Compound & Space group & System & Method & Mean nearest-neighbour (NN) spacing [angstrom] & ⟨d⟩ from the Zr site to its 6 NNs [angstrom] \\
\hline
Zr$_2$VC$_3$ & P$\bar{3}$m1, no. 164 & with the lattice vectors of Ta$_2$VC$_3$ & r2SCAN & 2.163 & 2.235 \\